Computed values

* rhombohedral GeLi₃Sb₃Te₇ in R3, No. 146: r2SCAN, from the elastic constants longitudinal sound speed of a polycrystal 2.95 km/s, shear sound speed of a polycrystal 1.76 km/s, Debye temperature from the elastic constants 188 K
* trigonal AlAsSeZn in P3m1, No. 156: r²SCAN electronic permittivity by r2SCAN 7.22
* tetragonal NiPb₂ in P4₂/mnm, No. 136: r²SCAN volume 24 Å³ per atom
* rhombohedral AsGa₃Ge₃O₈RuSi₂ in R3, No. 146: r²SCAN density 5.13 g/cm³, energy above competing phases 366 meV/atom, cohesive energy 4.90 eV/atom